Calculated properties

With r2SCAN, we obtain for an O atom (bonded to 3 Ga; 2.94 Å from the defect) at an O vacancy holding one H (charge +1; as H on metal; the missing O was bonded to 3 Ga; nearest metals Ga at 1.9 Å, Ga at 2.2 Å, Ga at 2.5 Å, Ga at 3.4 Å and Ga at 3.4 Å) in amorphous In-Ga oxide (In:Ga = 1:5) (remark: such values missed their lab check; a learned potential made the glass; includes a lasting rearrangement of the glass) a C_Q(¹⁷O) of -4.89 MHz and an electric field gradient asymmetry parameter of 0.88. Calculations on an O atom (bonded to 2 In, 1 Ga and 1 Zn; 3.79 Å from the defect) at an O vacancy (charge 0; the missing O was bonded to 1 In, 1 Ga and 1 Zn; nearest metals Ga at 1.7 Å, Zn at 1.8 Å, Zn at 2.6 Å, In at 2.9 Å and Ga at 3.7 Å) in non-crystalline In–Ga–Zn oxide with [In]:[Ga]:[Zn] = 2:1:2 with HSE06 on r2SCAN geometries (remark: such values missed their lab check; a learned potential made the glass) yield a C_Q(¹⁷O) of -3.00 MHz. With LAK on r2SCAN geometries, we obtain for an O atom (of a hydroxyl; neighbours Ga at 1.89 Å (which has 4 O), Zn at 2.03 Å (4 O), Zn at 2.13 Å (5 O); H at 1.018 Å; 1.02 Å from the defect) at interstitial H (charge +1; as a hydroxyl; nearest metals Ga at 2.2 Å, Zn at 2.4 Å, Zn at 2.4 Å, Zn at 2.5 Å and In at 2.7 Å) in a-InGaZnO4 model prepared by cooling at 3 K/ps (remark: such values missed their lab check; a learned potential made the glass; the sign means little, as η is near 1) a C_Q(¹⁷O) of -4.00 MHz and an electric field gradient asymmetry parameter of 0.94. With LAK on r2SCAN geometries, we obtain for an O atom (bonded to 3 In; to 3 In and 1 Zn without the defect; 2.70 Å from the defect) at an O vacancy holding two H (charge +2; as one H on metal and a hydroxyl; the missing O was bonded to 4 In; nearest metals In at 2.1 Å, In at 2.3 Å, In at 2.3 Å, In at 2.6 Å and Ga at 3.5 Å) in non-crystalline In–Ga–Zn oxide with [In]:[Ga]:[Zn] = 3:1:2 (remark: such values missed their lab check; a learned potential made the glass) a C_Q(¹⁷O) of 3.55 MHz. Calculations on an O atom (bonded to 2 Ga and 1 Zn; 3.26 Å from the defect) at an O vacancy with one H 3.0 Å away (charge -1; as H on metal; the missing O was bonded to 2 Ga and 2 Zn; the metals nearest to the vacant site are Ga at 1.1 Å, Ga at 1.7 Å, Zn at 2.5 Å, Ga at 3.2 Å and Zn at 3.4 Å) in amorphous gallium-zinc oxide (2:1 Ga:Zn) with LAK on r2SCAN geometries (remark: such values missed their lab check; a learned potential made the glass; metals trap two of the electrons; includes a lasting rearrangement of the glass) yield a C_Q(¹⁷O) of 5.76 MHz. Calculations on an O atom (bonded to 1 In and 2 Ga at 1.85 to 2.14 Å) in non-crystalline In–Ga–Zn oxide with [In]:[Ga]:[Zn] = 1:4:1 (no defects, quench #5) with LAK on r2SCAN geometries (remark: such values missed their lab check; a learned potential made the glass) yield a C_Q(¹⁷O) of 5.32 MHz. With LAK on r2SCAN geometries, we obtain for an O atom (bonded to 3 In and 1 Zn; to 2 In and 1 Zn without the defect; 3.82 Å from the defect) at an O vacancy (charge 0; the missing O was bonded to 1 In and 3 Zn; nearest metals In at 1.9 Å, Zn at 2.0 Å, Zn at 2.3 Å, Zn at 2.4 Å and In at 2.9 Å) in amorphous indium-zinc oxide (1:1 In:Zn) (remark: such values missed their lab check; a learned potential made the glass; it may ionize in a larger cell) a C_Q(¹⁷O) of 2.76 MHz. Calculations on an O atom (bonded to 2 In and 2 Zn; 3.37 Å from the defect) at interstitial H (charge +1; as a hydroxyl; nearest metals Zn at 2.3 Å, In at 2.6 Å, In at 2.7 Å, In at 2.7 Å and In at 2.8 Å) in amorphous indium-zinc oxide (2:1 In:Zn) with r2SCAN (remark: such values missed their lab check; a learned potential made the glass; the structure isn't a minimum in HSE06) yield a C_Q(¹⁷O) of -2.13 MHz and an electric field gradient asymmetry parameter of 0.69. Calculations on an O atom (bonded to 1 Ga and 2 Zn; 3.86 Å from the defect) at interstitial H (charge -1; as H on metal; nearest metals In at 2.0 Å, In at 2.0 Å, Ga at 2.6 Å, Zn at 3.2 Å and In at 3.3 Å) in non-crystalline In–Ga–Zn oxide with [In]:[Ga]:[Zn] = 2:3:1 with r2SCAN (remark: such values missed their lab check; a learned potential made the glass; usually not the lowest form at this charge) yield a C_Q(¹⁷O) of 4.71 MHz and an electric field gradient asymmetry parameter of 0.62. With LAK on r2SCAN geometries, we obtain for an O atom (bonded to 3 Ga at 1.84 to 1.95 Å) in amorphous gallium-zinc oxide (5:1 Ga:Zn) (no defects, quench #6) (remark: such values missed their lab check; a learned potential made the glass) a C_Q(¹⁷O) of 5.21 MHz. Calculations on an O atom (bonded to 2 In and 3 Zn; to 2 In and 2 Zn without the defect; 3.81 Å from the defect) at an O vacancy with one H 2.1 Å away (charge -1; as H on metal; the missing O was bonded to 2 In and 2 Zn; the metals nearest to the vacant site are Zn at 1.7 Å, In at 2.0 Å, Zn at 2.3 Å, In at 2.6 Å and Zn at 2.6 Å) in amorphous indium-zinc oxide (1:3 In:Zn) with r2SCAN (remark: such values missed their lab check; a learned potential made the glass; it may ionize in a larger cell; metals trap two of the electrons, and in HSE06 such forms are almost never as stable as charge +1) yield a C_Q(¹⁷O) of -1.76 MHz and an electric field gradient asymmetry parameter of 0.80. Calculations on an O atom (bonded to 3 In and 1 Zn; 2.85 Å from the defect) at an O vacancy (charge +2; the missing O was bonded to 3 In and 1 Zn; nearest metals In at 2.0 Å, Zn at 2.2 Å, In at 2.2 Å, In at 2.9 Å and Zn at 3.1 Å) in non-crystalline In–Ga–Zn oxide with [In]:[Ga]:[Zn] = 10:1:1 with r2SCAN (remark: such values missed their lab check; a learned potential made the glass; includes a lasting rearrangement of the glass) yield a C_Q(¹⁷O) of 3.07 MHz and an electric field gradient asymmetry parameter of 0.32.